Calculated properties

r²SCAN gives the (001) C54 RuAl₂ surface (RuAl₂-terminated, with RuAl₂ beneath) a surface energy σ of 2.1 J m⁻².
r2SCAN+rVV10 predicts that the (001) surface of anti-Ruddlesden-Popper Ba4Sb2O (I4/mmm) (ending in Ba over Sb) has a surface energy σ of 0.4 J m⁻².
r2SCAN+rVV10 gives the (0001) BiGeTe₃ surface (P3̄1m) (terminated by 3 Te, with Ge beneath) a surface energy σ of 0.1 J m⁻².
r²SCAN predicts that the (001) FeIr₂ surface (Cmcm) (FeIr₂-terminated, with FeIr₂ beneath) has a surface energy σ of 2.1 J m⁻².
r2SCAN+rVV10 gives the (101) surface of CsAgO (I4/mmm) (ending in half a plane of Cs over O) a surface energy σ of 0.4 J m⁻².
r²SCAN predicts that the (110) surface of Bi₂(SeO₃)₂(SeO₄) (C2/c) (terminated by half a layer of O, with O and Se beneath) has a surface energy σ of 0.3 J m⁻².
r²SCAN gives the (001) surface of V2O(PO4) (I41/amd) (ending in half a plane of V over 2 O) a surface energy σ of 1.2 J m⁻².
r²SCAN predicts that the (001) AlTi₂O₅ surface (Cmcm) (terminated by half a layer of AlO, with O beneath) has a surface energy σ of 1.3 J m⁻².